Calculations on an O atom (of a hydroxyl; neighbours Zn at 2.04 Å (which has 4 O), Zn at 2.09 Å (5 O), In at 2.15 Å (6 O); H at 0.987 Å; 0.99 Å from the defect) at interstitial H (charge +1; as a hydroxyl; nearest metals Zn at 2.4 Å, Zn at 2.5 Å, Zn at 2.6 Å, In at 2.7 Å and Zn at 2.9 Å) in am-InGaZnO4 (broadened by 1 eV, energy scale aligned to the experimental peak of ZnO) with LAK with a full core hole on r²SCAN geometries (remark: not checked against measurements; a learned potential made the glass; includes a lasting rearrangement of the glass) yield a X-ray absorption cross-section σ at O K-edge peak 1 of 2 of 1.51 Mb and an oxygen K-edge photoabsorption cross section at peak 2 of 2 of 0.99 Mb.